{"compound": "pristine W(110)", "system": "full inhibitor layer of (diethylamino)trimethylsilane (bound by SiMe3(NEt2) → SiC7H18N* + ½ H2), inhibitor coverage 2.0 nm⁻² (molecules), 1.48 nm² cell", "method": "r2SCAN+rVV10", "mean length of the Si-W bonds to the surface [Å]": 3.15, "mean length of the C-W bonds to the surface [Å]": 2.38, "mean length of the N-W bonds to the surface [Å]": 2.46, "mean Bader charge of a molecule's largest adsorbed fragment [e]": -0.72, "change in the cell's dipole moment from the uninhibited surface (positive if its positive end points outward) [e Å]": 1.73}